Calculated properties

Task: estimate the DFT-r2SCAN result for CrInO₄Cl (No. 12).
Answer: minimum Cr–O interatomic distance 1.63 Å, minimum In–O interatomic distance 2.13 Å and minimum In–Cl interatomic distance 2.51 Å

Task: estimate the DFT-r2SCAN result for CuIrMg₂ (No. 225).
Answer: minimum Mg–Cu interatomic distance 2.68 Å and minimum Mg–Ir interatomic distance 2.68 Å

Q: What does DFT-r2SCAN give for OsK₂Cs₃O₆ (No. 12)?
A: The minimum Os–O interatomic distance is 1.90 Å, the minimum K–O interatomic distance is 2.73 Å and the minimum Cs–O interatomic distance is 2.83 Å.

Task: estimate the DFT-r2SCAN result for Ag₃Cu₂Sc₃ (No. 189).
Answer: minimum Sc–Cu interatomic distance 2.70 Å and minimum Cu–Ag interatomic distance 2.76 Å